* C₃Ge₂Sn₅ in R3m, no. 160: LDA volume 18.7 Å³/atom